Calculations on tetragonal AsPO5 [P41212] with r²SCAN yield a total magnetic moment per atom of 0.00 μB/atom. Calculations on CuGaSeS [Pmm2] with r²SCAN yield a total magnetic moment per atom of 0.00 μB/atom. With r2SCAN+rVV10, we obtain for triclinic Na2W2O7 [P-1] a total magnetic moment per atom of 0.00 μB/atom. Calculations on D022-TiGa3 [I4/mmm] with r²SCAN yield a total magnetic moment per atom of 0.00 μB/atom. Calculations on tetragonal CuGaBr4 [P-42c] with r2SCAN+rVV10 yield a total magnetic moment per atom of 0.00 μB/atom. Calculations on hexagonal K3LaTe2O9 [P63/mmc] with r²SCAN yield a total magnetic moment per atom of 0.00 μB/atom. With HSE06+D3, we obtain for orthorhombic Na2PtSe2 [Cmc21] a total magnetic moment per atom of 0.00 μB/atom. Calculations on triclinic Ni9O10 [P-1] with r²SCAN yield a total magnetic moment per atom of 0.00 μB/atom. With r²SCAN, we obtain for tetragonal Ru8Ir [I4/mmm] a total magnetic moment per atom of 0.85 μB/atom. Calculations on orthorhombic Ba2In2O5 [Ima2] with r²SCAN yield a total magnetic moment per atom of 0.00 μB/atom. With r²SCAN, we obtain for orthorhombic HfCu2 [Imma] a total magnetic moment per atom of 0.00 μB/atom. Calculations on trigonal Ir2In3 [P-3m1] with r²SCAN yield a total magnetic moment per atom of 0.00 μB/atom. Calculations on orthorhombic Bi2TiO5 [Cmc21] with r²SCAN yield a total magnetic moment per atom of 0.00 μB/atom. With r²SCAN, we obtain for triclinic Sr4ZrN4 [P-1] a total magnetic moment per atom of 0.00 μB/atom. Calculations on hexagonal LaAu3Si2 [P6/mmm] with r²SCAN (remark: the magnetic order is undecided) yield a total magnetic moment per atom of 0.05 μB/atom. With r²SCAN, we obtain for monoclinic Ba2ThZrO6 [C2/m] a total magnetic moment per atom of 0.00 μB/atom.